1. CH3C(O)CHCHCHCH* → CH2C(O)CHCHCHCH* + H* on Rh(111): harmonic transition-state theory on optB88-vdW//rev-vdW-DF2 (remark: the same calculation in rev-vdW-DF2 missed its lab check on barriers) log10 of the forward rate constant in s⁻¹ at 200 °C 7.9, log10 of the forward rate constant in s⁻¹ at 300 °C 8.8, log10 of the forward rate constant in s⁻¹ at 400 °C 9.4, log10 kb (s⁻¹ per site, unit coverages) at 300 °C 6.3
2. decomposition of the BO adsorbate to B and O adatoms on molybdenum (111): harmonic transition-state theory on r2SCAN+rVV10//rev-vdW-DF2 (remark: the same calculation in rev-vdW-DF2 missed its lab check on barriers) log10 of the forward rate constant in s⁻¹ at 200 °C 2.9, log10 of the forward rate constant in s⁻¹ at 300 °C 4.6, log10 of the forward rate constant in s⁻¹ at 400 °C 5.8, log10 kb (s⁻¹ per site, unit coverages) at 300 °C 7.0
3. reaction Ru(Cp)* → Ru* + (Cp)* on Ru(0001): harmonic transition-state theory on r2SCAN+rVV10//rev-vdW-DF2 (remark: the same calculation in rev-vdW-DF2 missed its lab check on barriers; DFT didn't follow the whole path) log10 of the forward rate constant in s⁻¹ at 200 °C 2.5, log10 of the forward rate constant in s⁻¹ at 300 °C 4.1, log10 of the forward rate constant in s⁻¹ at 400 °C 5.2, log10 kb (s⁻¹ per site, unit coverages) at 300 °C 4.0
4. CCH2CH2CHCCH2CHC* → CCH2CH2CCCH2CHC* + H* on Ir(211): harmonic transition-state theory on RPBE//rev-vdW-DF2 log10 of the forward rate constant in s⁻¹ at 200 °C -1.3, log10 of the forward rate constant in s⁻¹ at 300 °C 1.2, log10 of the forward rate constant in s⁻¹ at 400 °C 2.9, log10 kb (s⁻¹ per site, unit coverages) at 300 °C -7.4